Computed values

crystal  space group  method  result
NbFeAl  Imma  r2SCAN meta-GGA  density 6.69 g/cm³; energy above competing phases -6 meV/atom; cohesive energy 5.21 eV/atom; states at Fermi level 0.61 per eV per atom
ScSe3  #130  rev-vdW-DF2  density 5.45 g/cm³; energy above competing phases 39 meV/atom; states at Fermi level 0.27 per eV per atom